Computed values

With r2SCAN+rVV10, we obtain for RP Ca5Ti4O13 (stress-free, space group Cmc21) (remark: not checked against measurements) an avg. bond distance for Ca of 2.436 angstrom, a shortest Ca bond length of 2.275 angstrom, an ECN of Ca of 7, a maximum Ca displacement from the ideal position of 0.25 angstrom, an avg. bond distance for Ti of 1.952 angstrom and a shortest Ti bond length of 1.917 angstrom.